Simulation summary

Al4Ge3Sb4SiO24 [Pmm2] by r²SCAN+rVV10 => VB1–VB2 splitting at the VBM 0.69 eV
CsNaLiAlO3 [Ama2] by PBE0 => net spin moment 0.00 μB per atom
NaCa2Ir2O7 [Cmc2_1] by r²SCAN+rVV10 => bulk modulus K 152 GPa
ReO2(AsO4) [P-1], (001) surface by HSE06, as a correction to r²SCAN+rVV10 => HSE06 ionization potential 9.67 eV, electron affinity χ of the lowest-energy surface calculated with HSE06 5.39 eV
SrY2Sc2Si2S [P4/nmm] by r2SCAN (remark: the magnetic order is undecided) => largest atomic magnetic moment 0.25 μB, saturation magnetization 0.09 T, unsigned degree of spin polarisation at E_F 44 %, energy by which FM order is favored over the best competing order 0.0 meV per magnetic atom
K10H(CH3)(CN2)4 [P-1] by r²SCAN+rVV10 => volume per atom 16.9 Å³ per atom
KTa(PO4)2 [C2/m] by r2SCAN => volume per atom 15.0 Å³ per atom
AgCuGaAlS4(011) surface [P222_1], another cut of the same face by r²SCAN+rVV10 (remark: may be polar) => γ_surf 0.75 J m-2